Calculated properties

Formula, Space group, Case, Method, Remark, Result
free-standing rutile (P42/mnm) SnO2(100) slab with 6 cation layers, -, "cell: 2×1, cell area: 30 Å², HCl uptake: 2 per face per cell", r2SCAN+rVV10, not checked against measurements, "cation interlayer distance d_1,2, counted from the surface and averaged over the two sides of the slab 2.386 angstrom; cation interlayer distance d_2,3, counted from the surface and averaged over the two sides of the slab 2.379 angstrom; cation interlayer distance d_3,4, counted from the surface and averaged over the two sides of the slab 2.378 angstrom"
GaNiZr, P-62m, -, DFT-PBEsol, not checked against measurements; the lattice has imaginary phonons at 295 K in one or more functionals, "Fermi surface area (both spin channels included) 12.6 Å⁻²; Fermi velocity averaged over the Fermi surface 3.77 ×10⁵ m/s; electronic density of states at the Fermi energy, N(EF) 0.326 states/(eV atom)"
alpha-quartz O2Si, -, "carbon on the silicon site adjacent to magnesium on the silicon site, C1-symmetric defect with net charge -2", PBEsol at r2SCAN's lattice, -, shortest C–O bond length at the defect 1.279 angstrom
transition state for gas-phase ligand exchange between MoO2Br2 and SiH(CH3)3 to give MoH(O)2Br and SiBr(CH3)3, -, reaction path with 2S+1 = 1, ωB97X-D3(BJ), -, forming Si–Br bond length 2.66 angstrom; Si–Br Mayer bond order (forming bond) 0.46
otherwise clean Si(001)-2×1 with one C atom substituted at the nearest equivalent top-layer site that is not bonded to the site, -, "reaction SiH2Cl* → SiHCl* + H* (decomposition of an adsorbed fragment; the group's H moves to a surface Si atom that is three or more bonds from its site, and its Si atom bonds to a surface C atom that is two bonds from its site) at the two atoms of one dimer (Si-SiH2Cl and Si-Cl), surface supercell of 2.36 nm²", r2SCAN+rVV10, not checked against measurements; the reference surface relaxed to a lower form, "reaction energy ΔE -0.44 eV; energy of reaction to the product, lowest-energy site found -0.79 eV"
reaction Ru(PhEt)(chd)* → Ru(cyclo[CH2CHCHCHCHCH])(PhEt)* + H* on Ru(0001) precovered with 1.3 PhEt per nm², -, "1.59 nm² cell, PhEt: ethylbenzene, chd: 1,3-cyclohexadiene", harmonic transition-state theory on optB88-vdW//rev-vdW-DF2, "the same calculation in rev-vdW-DF2 missed its lab check on clean surfaces' barriers; any barrier to entering the layer is left out; may be too fast, as any rise to the separated fragments isn't counted", "log10 of the reactive sticking probability at 300 °C, assuming no blocking by the layer 0.0"
overall reaction Rh(CH2CHCH2)3 (g) + 9 O2 (g) → Rh (s) + 9 CO2 (g) + 15/2 H2 (g), -, -, rev-vdW-DF2, "this method missed its lab check, putting depositions too far uphill", "electronic energy change of the reaction, ΔE -36.24 eV; reaction free energy ΔG(T = 200 °C, pi = 1 bar for each gas) -40.72 eV; reaction free energy ΔG(T = 300 °C, pi = 1 bar for each gas) -41.43 eV; reaction free energy ΔG(T = 400 °C, pi = 1 bar for each gas) -42.17 eV"
single Ni atom on freestanding pristine graphene, -, at the transition state for crossing the sheet, r2SCAN+rVV10, -, d⊥ from the sheet mid-plane 0.00 angstrom; q_Bader(Ni) 0.79 e; distance of closest approach between Ni and C atoms 1.82 angstrom; deformation energy of the sheet 13.56 eV
otherwise H-passivated Si(001)-2×1 surface with rebonded SB steps, -, "reaction GeH3CH3(g) → GeH2CH3* + H* (dissociative adsorption) at two neighbouring rebonded atoms at a step's foot (bare Si and bare Si), surface supercell of 4.73 nm²", r2SCAN+rVV10, -, "zero-point energy correction to the activation energy from the adsorbed state -0.04 eV; zero-point energy correction to the transition-state energy relative to the separated reactants -0.03 eV; ΔZPE_ads before reaction 0.01 eV; ΔE_ZPE of the product state, referenced to the separated reactants 0.04 eV"
the gas-phase dissociative ionization e⁻ + Al(tBu)Cl2 → AlCl2⁺ + tBu + 2 e⁻, -, -, B2GP-PLYP-D3(BJ)//ωB97X-D3(BJ), not checked against measurements, thermochemical threshold at 0 K 10.79 eV
amorphous InGaZnO4 cooled from the melt at 270 K/ps, -, "O atom (bonded to 2 Ga; 3.09 Å from the defect) at an O vacancy (charge +2; the missing O was bonded to 2 In and 1 Zn; nearest metals Zn at 2.0 Å, In at 2.0 Å, In at 2.6 Å, Ga at 3.1 Å and Ga at 3.2 Å)", LAK on r2SCAN geometries, such values missed their lab check; a learned potential made the glass, ¹⁷O quadrupole coupling C_Q (eQV_zz/h) 4.49 MHz
orthorhombic Hf0.5Zr0.5O2(100)/amorphous SiO2 stack, -, Si atom (bonded to 3 O at 1.61 to 1.65 Å and 1 Si at 2.34 Å; 3.3 Å from the defect's centre; 1.6 Å into the amorphous SiO2 from the interface) at an O vacancy (charge 0; 0.7 Å into the amorphous SiO2 from the interface) in a stack, PBEsol ΔSCF on HSE06 geometries, atoms' shifts narrowly missed their lab check; one small model of the interface; the alloy is an ordered stand-in; atoms move off their sites; the frozen core made Si's shifts 12% too large in test molecules, "Si 2p CLS vs. mean BE inside defect-free a-SiO2 -1.61 eV; initial-state part of ΔEB(Si 2p) w.r.t. the mean EB of interior sites in amorphous SiO2 with the defect absent -0.85 eV; Si 2p binding energy shift arising from final-state effects, relative to the average line inside the amorphous SiO2 in the absence of the defect -0.76 eV"